Simulation summary

Q: What does transition-state theory on ωB97M-V//r²SCAN+rVV10 give for the reaction [C2H3O2]* + MoO2Cl2 → Cl* + [C2H3O2]MoO2Cl at a full inhibitor layer of acetic acid (bound by AcOH + OH* → C2H3O2* + H2O; 3.4 per nm²) on amorphous WO3 with 4.1 OH per nm² (a model of tungsten's native oxide) (1.46 nm² cell, gas at 10 Pa) (remark: not checked against measurements; one patch of a glass that a learned potential made; with estimated vibrations)?
A: The log10 of the net rate per site in s⁻¹ at 250 °C, for this reaction in the absence of competing ones is -11.1, the log10 of the net rate per site in s⁻¹ at 400 °C, for this reaction in the absence of competing ones is -8.8 and the log10 of the net rate per site in s⁻¹ at 550 °C, for this reaction in the absence of competing ones is -7.3.

Task: estimate the transition-state theory on r²SCAN+rVV10 result for the reaction [C2H5S2]* + MoO2Cl2 → Cl* + [C2H5S2]MoO2Cl at a full inhibitor layer of 1,2-ethanedithiol (bound by ethanedithiol + OH* → C2H5S2* + H2O; 2.7 per nm²) on amorphous Al2O3 with 7.2 OH per nm² (1.11 nm² cell, gas at 10 Pa) (remark: not checked against measurements; an unconfirmed saddle; in the adsorbed product the ligand only bridges to the surface; one patch of a glass that a learned potential made; the separated products may be too high; the slab has a lower form; with estimated vibrations).
Answer: log10 of the net rate per site in s⁻¹ at 250 °C, for this reaction in the absence of competing ones 3.1, log10 of the net rate per site in s⁻¹ at 400 °C, for this reaction in the absence of competing ones 2.1 and log10 of the net rate per site in s⁻¹ at 550 °C, for this reaction in the absence of competing ones 1.5

Q: What does transition-state theory on r²SCAN+rVV10 give for the reaction Hf(OtBu)4 → Hf(OtBu)3* + OtBu* (Hf(OtBu)4 = tetrakis(tert-butoxo)hafnium) on bare W(110) (1.48 nm² cell, gas at 10 Pa) (remark: this method missed its lab check on sticking probabilities; crowded by its periodic images; the product can fall back, so it assumes a further step that takes 1 s; with estimated vibrations)?
A: The log10 of the net rate per site in s⁻¹ at 150 °C, for this reaction in the absence of competing ones is 2.9, the log10 of the net rate per site in s⁻¹ at 250 °C, for this reaction in the absence of competing ones is 2.1, the log10 of the net rate per site in s⁻¹ at 350 °C, for this reaction in the absence of competing ones is 1.6 and the log10 of the net rate per site in s⁻¹ at 450 °C, for this reaction in the absence of competing ones is 1.2.

Task: estimate the transition-state theory on rev-vdW-DF2//r²SCAN+rVV10 result for the reaction HfCp(NMe2)3 → C11H22HfN3* + H* (by C-H scission; HfCp(NMe2)3 = (cyclopentadienyl)tris(dimethylamido)hafnium) at a full inhibitor layer of diethyl sulfide (bound by Et2S → C2H5S* + C2H5*; 2.5 per nm²), less one molecule per cell, on pristine Ru(0001) (1.57 nm² cell, gas at 10 Pa) (remark: not checked against measurements; assumes that the H is carried off; with estimated vibrations).
Answer: log10 of the net rate per site in s⁻¹ at 150 °C, for this reaction in the absence of competing ones 3.2, log10 of the net rate per site in s⁻¹ at 250 °C, for this reaction in the absence of competing ones 1.4 and log10 of the net rate per site in s⁻¹ at 350 °C, for this reaction in the absence of competing ones 0.1

Q: What does transition-state theory on r²SCAN+rVV10 give for the reaction MoO2Cl2 → MoO2Cl* + Cl* at a full inhibitor layer of bis(dimethylamino)dimethylsilane (bound by SiMe2(NMe2)2 → SiC6H17N2* + ½ H2; 2.0 per nm²) on pristine Mo(110) (1.54 nm² cell, gas at 10 Pa) (remark: not checked against measurements; from a constrained structure, not a true saddle; the adsorbed precursor is ionized, so this holds only at about one per cell; the inhibitors move aside, over an unknown barrier; the top may be a constrained point on the way into the layer; with estimated vibrations)?
A: The log10 of the net rate per site in s⁻¹ at 250 °C, for this reaction in the absence of competing ones is 4.2, the log10 of the net rate per site in s⁻¹ at 400 °C, for this reaction in the absence of competing ones is 4.2 and the log10 of the net rate per site in s⁻¹ at 550 °C, for this reaction in the absence of competing ones is 4.1.

Task: estimate the transition-state theory on optB88-vdW//r²SCAN+rVV10 result for the reaction Hf(NEtMe)4 → C12H31HfN4* + H* (by C-H scission; Hf(NEtMe)4 = tetrakis(ethylmethylamido)hafnium) at a full inhibitor layer of ethanol (bound by EtOH → C2H5O* + ½ H2; 4.7 per nm²), less one molecule per cell, on pristine Cu(111) (1.48 nm² cell, gas at 10 Pa) (remark: not checked against measurements; a product has no bond to the surface, and might desorb; assumes that the H is carried off; with estimated vibrations).
Answer: log10 of the net rate per site in s⁻¹ at 150 °C, for this reaction in the absence of competing ones -4.8, log10 of the net rate per site in s⁻¹ at 250 °C, for this reaction in the absence of competing ones -4.7 and log10 of the net rate per site in s⁻¹ at 350 °C, for this reaction in the absence of competing ones -4.6

Task: estimate the transition-state theory on optB88-vdW//r²SCAN+rVV10 result for the reaction O-H* + Ru(EtCp)(dmpd) → O-Ru(EtCp)* + Hdmpd (Ru(EtCp)(dmpd) = (2,4-dimethylpentadienyl)(ethylcyclopentadienyl)ruthenium) at a full inhibitor layer of bis(dimethylamino)dimethylsilane (bound by SiMe2(NMe2)2 + H* → SiC4H12N* + C2H7N; 0.7 per nm²) on methyl-terminated amorphous SiO2 with residual OH (2.8 Si-CH3 and 1.4 OH per nm²), a model of SiOCH (1.45 nm² cell, gas at 10 Pa) (remark: not checked against measurements; from a constrained structure, not a true saddle; one patch of a glass that a learned potential made; the slab may have a lower form; the top may be a constrained point on the way into the layer; with estimated vibrations).
Answer: log10 of the net rate per site in s⁻¹ at 150 °C, for this reaction in the absence of competing ones -13.4, log10 of the net rate per site in s⁻¹ at 250 °C, for this reaction in the absence of competing ones -10.4 and log10 of the net rate per site in s⁻¹ at 350 °C, for this reaction in the absence of competing ones -8.2

Q: What does transition-state theory on ωB97M-V//r²SCAN+rVV10 give for the reaction O-H* + HfCp2Me2 → O-Hf(C5H5)2Me* + CH4 (HfCp2Me2 = bis(cyclopentadienyl)dimethylhafnium) at a full inhibitor layer of bis(dimethylamino)dimethylsilane (bound by SiMe2(NMe2)2 + H* → SiC4H12N* + C2H7N; 1.7 per nm²), less one molecule per cell, on amorphous HfO2 surface with an OH density of 6.7 nm⁻² (1.19 nm² cell, gas at 10 Pa) (remark: not checked against measurements; one patch of a glass that a learned potential made; with estimated vibrations)?
A: The log10 of the net rate per site in s⁻¹ at 150 °C, for this reaction in the absence of competing ones is -3.0, the log10 of the net rate per site in s⁻¹ at 250 °C, for this reaction in the absence of competing ones is -2.5 and the log10 of the net rate per site in s⁻¹ at 350 °C, for this reaction in the absence of competing ones is -2.6.

Task: estimate the transition-state theory on HSE06-D3(BJ)//r²SCAN+rVV10 result for the reaction O-H* + Ru(tmm)(CO)3 → O-Ru(CO)3(tmm·H)* (Ru(tmm)(CO)3 = tricarbonyl(trimethylenemethane)ruthenium) on monoclinic ZrO2(-111), hydroxylated (4.5 bridging OH per nm²) (1.33 nm² cell, gas at 10 Pa) (remark: r2SCAN+rVV10 missed its lab check on sticking probabilities; a lower path may exist; the product can fall back, so it assumes a further step that takes 1 s; with estimated vibrations).
Answer: log10 of the net rate per site in s⁻¹ at 150 °C, for this reaction in the absence of competing ones -6.5, log10 of the net rate per site in s⁻¹ at 250 °C, for this reaction in the absence of competing ones -7.9, log10 of the net rate per site in s⁻¹ at 350 °C, for this reaction in the absence of competing ones -8.7 and log10 of the net rate per site in s⁻¹ at 450 °C, for this reaction in the absence of competing ones -9.4

Task: estimate the transition-state theory on optB88-vdW//r²SCAN+rVV10 result for the reaction [C6H5N]H* + TiCl4 → [C6H5N]TiCl3* + HCl at a full inhibitor layer of aniline (bound by aniline → C6H6N* + ½ H2; 4.5 per nm²), less one molecule per cell, on clean TiN(100) (1.78 nm² cell, gas at 10 Pa) (remark: not checked against measurements; a lower path may exist; from a constrained structure, not a true saddle; the top may be a constrained point on the way into the layer; with estimated vibrations).
Answer: log10 of the net rate per site in s⁻¹ at 150 °C, for this reaction in the absence of competing ones -14.8, log10 of the net rate per site in s⁻¹ at 250 °C, for this reaction in the absence of competing ones -9.4 and log10 of the net rate per site in s⁻¹ at 350 °C, for this reaction in the absence of competing ones -5.7

Task: estimate the transition-state theory on HSE06-D3(BJ)//r²SCAN+rVV10 result for the reaction C6H5S* + H2 → PhSH + H* at a full inhibitor layer of benzenethiol (bound by PhSH + NH2* → C6H5S* + NH3; 3.4 per nm²) on amorphous Si3N4 surface with 4.3 NH2 nm⁻² and 4.3 NH nm⁻² (1.16 nm² cell, gas at 10 Pa) (remark: r2SCAN+rVV10 missed its lab check on layers' densities and losses; its edge-sharing tetrahedra may be unusually reactive; one patch of a glass that a learned potential made; the loss may only thin the layer; the slab has a lower form).
Answer: log10 of the net rate per site in s⁻¹ at 150 °C, for this reaction in the absence of competing ones -23.6, log10 of the net rate per site in s⁻¹ at 250 °C, for this reaction in the absence of competing ones -18.5, log10 of the net rate per site in s⁻¹ at 350 °C, for this reaction in the absence of competing ones -15.1 and log10 of the net rate per site in s⁻¹ at 450 °C, for this reaction in the absence of competing ones -12.6

Task: estimate the transition-state theory on optB88-vdW//r²SCAN+rVV10 result for the reaction O-H* + HfCl4 → O-HfCl3* + HCl on Cu2O(100) with 5.6 bridging OH per nm² (a model of copper's native oxide) (1.43 nm² cell, gas at 10 Pa) (remark: r2SCAN+rVV10 missed its lab check on sticking probabilities; with estimated vibrations).
Answer: log10 of the net rate per site in s⁻¹ at 150 °C, for this reaction in the absence of competing ones 3.6, log10 of the net rate per site in s⁻¹ at 250 °C, for this reaction in the absence of competing ones 4.1, log10 of the net rate per site in s⁻¹ at 350 °C, for this reaction in the absence of competing ones 4.0 and log10 of the net rate per site in s⁻¹ at 450 °C, for this reaction in the absence of competing ones 3.9